Calculated properties

α-AlF₃(01-12) with a single AlF₃ ad-unit, reaction AlCl* + 2 F* → AlF2Cl(g) at the added Al atom (originally bonded to 5 F), A = 1.92 nm² per surface cell / r2SCAN+rVV10 (remark: not checked against measurements) / energy cost of releasing the etch product from the surface into the gas phase 3.41 eV
GaN (wurtzite), In content 16.7% of cation sites, (0001) layer biaxially strained by 0%, one Ga₄₀In₈N₄₈ quasirandom cell, no configurational averaging / r2SCAN+rVV10 / effective coordination number of gallium 4.0 / mean interatomic distance from Ga to its bonded neighbors 1.953 Å / effective coordination number of indium 4.0 / mean interatomic distance from In to its bonded neighbors 2.120 Å / effective coordination number of nitrogen 3.9 / mean interatomic distance from N to its bonded neighbors 1.970 Å
gaseous SbH2(NEtMe)⁻, doublet, anion of: (ethylmethylamido)dihydridoantimony / ωB97X-D3(BJ) (remark: the ion is at best metastable) / highest Hirshfeld spin population on one terminal hydrogen atom bound to the central antimony 0.09 / sum of Hirshfeld atomic spin populations over the ethylmethylamido ligand 0.28
2H-AlN, substitutional Si on the Al site / HSE06 (remark: this method missed its lab check) / most positive thermodynamically stable charge state 1 e / minimum stable charge state 0.00 e
a free-standing (0001) film of 4 cation layers cut from wurtzite (P63mc) ZnO, 2×2 cell, with 2 × (OH⁻ added on the positive face and H⁺ added on the negative face) per 36 Å² cell / r2SCAN+rVV10 (remark: not checked against measurements) / effective coordination number (ECN) in cation layer 1, counting from the positively polarised face 4.3 / effective coordination number (ECN) in cation layer 2, counting from the positively polarised face 4.0 / effective coordination number (ECN) in cation layer 3, counting from the positively polarised face 4.0 / effective coordination number (ECN) in cation layer 4, counting from the positively polarised face 3.8
In-Ga-Zn oxide (amorphous, 5:1:3 metal atomic ratio), In atom (bonded to 6 O at 2.08 to 2.54 Å), non-defective cell, melt-quench realization 3 / r2SCAN (remark: such values missed their lab check, which had only other elements; a learned potential made the glass) / ¹¹⁵In quadrupole coupling C_Q (eQV_zz/h) 269 MHz / asymmetry parameter of the nuclear quadrupole interaction 0.55
aqueous conversion of [NiF2(H2O)4] (octahedral, triplet) to [NiF2(H2O)3] (square pyramidal, triplet), equation balanced using liquid H2O / r2SCAN-D4/SMD//B3LYP-D4 with no outer waters (remark: not checked against measurements) / standard-state Gibbs free energy change (25 °C) 18.2 kJ mol⁻¹
methylated a-SiO₂ (SiOCH model) with 2.8 Si-CH₃ and 1.4 OH per nm², (cyclopentadienyl)tris(dimethylamido)hafnium adsorbed, slab cell with a surface area of 1.45 nm² / transition-state theory on HSE06-D3(BJ)//r2SCAN+rVV10 (remark: not checked against measurements; one patch of a glass that a learned potential made; the slab may have a lower form) / k_B T² d ln k_des/dT for molecular desorption at 250 °C 1.00 eV / log10 k_des (k_des in s⁻¹) for desorption of the intact molecule at 150 °C 7.7 / log10 k_des (k_des in s⁻¹) for desorption of the intact molecule at 250 °C 10.0 / log10 k_des (k_des in s⁻¹) for desorption of the intact molecule at 350 °C 11.5 / log10 k_des (k_des in s⁻¹) for desorption of the intact molecule at 450 °C 12.6